DFT results

Calculations on tin platinum selenide (SnPtSe₄) (space group P3̄m1, #164) with LDA yield a DOS near EF (about ±0.2 eV) of 0.207 states/eV per atom.